Q: What does RPBE give for TiGeSi [C2/c] (remark: doubtful: it includes the strain energy of another functional's geometry)?
A: The formation energy is -0.4 eV per atom.

Q: What does PBE+D3(BJ) give for a freestanding sheet of yttrium tantalum selenide (YTaSe6) [Pm] (1 layer) (remark: doubtful)?
A: The work function Φ is 5.4 eV.

Task: estimate the GGA-PBE result for the neutral Nb vacancy (V_Nb) (site 1 of 2) in tantalum niobium phosphide (TaNbP2) [Cm] (24-atom cell).
Answer: avg. 1NN radial relaxation around the defect (+ outward, − inward) -0.030 Å and largest atomic shift in the host crystal 0.076 Å

Q: What does GGA-PBEsol give for sodium yttrium indium sulfide (Na3YIn2S6) [C2/m]?
A: The formation energy is -1.2 eV per atom.

Task: estimate the PET-OMat-S (machine-learned potential) result for the (0 0 1) surface of tungsten ruthenium oxide (WRuO4) [P-421m] (11.3 Å film).
Answer: surface formation energy 1.9 J/m2

Task: estimate the LDA result for ZrP2 [Pnma] (remark: doubtful: it includes the strain energy of another functional's geometry).
Answer: formation energy -1.1 eV per atom

Task: estimate the HSE06 result for orthorhombic perovskite LaInO3.
Answer: theoretical bandgap 4.4 eV

Task: estimate the r²SCAN result for the (100) surface of α-KHF2 [I4/mcm] (8.2 Å film).
Answer: EA 0.8 eV

Task: estimate the LDA result for Al4N3P(11-20) [P3m1] (8.2 Å film).
Answer: ionization energy 4.6 eV

Q: What does GGA-PBE give for InGaTe2 [I222]?
A: The crystal density is 5.905 g/cm3, the average nearest-neighbour interatomic distance is 2.906 Å, the lattice constant a is 6.986 Å, the unit cell dimension b is 8.371 Å, the cell length c is 8.459 Å and the mean nearest-neighbour (NN) distance of indium for a coordination number of 4 is 3.174 Å.

Task: estimate the PBE+D3(BJ) result for a freestanding sheet of ZrSnS2Se2 [Pm] (1 layer).
Answer: cleaving energy 0.4 J/m2

Task: estimate the GGA-PBEsol result for the neutral As self-interstitial (As_i) in zinc-blende InAs [F-43m] (32-atom cell, As-rich) (remark: doubtful: it includes the strain energy of another functional's geometry).
Answer: E_form 2.4 eV

Q: What does MACE-MPA-0 (machine-learned potential) give for Zr2GeSiO8 [Imm2]?
A: The V/N is 11 Å3/atom.

Task: estimate the SCAN result for Ta at the Zr position (Ta_Zr) in tetragonal ZrO2 (1 in 8) (remark: doubtful: it includes the strain energy of another functional's geometry).
Answer: energy of substitution 3.7 eV

Task: estimate the GGA-PBEsol result for a neutral Sc antisite on the Al site (Sc_Al) in intermetallic ScAl [R-3m] (under +4.5% of biaxial strain in the (111) plane, 32-atom cell).
Answer: avg. 1NN radial relaxation around the defect (+ outward, − inward) 0.059 Å and largest atomic shift in the host crystal 0.124 Å

Q: What does r²SCAN give for S at the N position (S_N) in CrMo3C2N2 [P-3m1] (1 in 8) (remark: doubtful)?
A: The energy of substitution is 1.7 eV.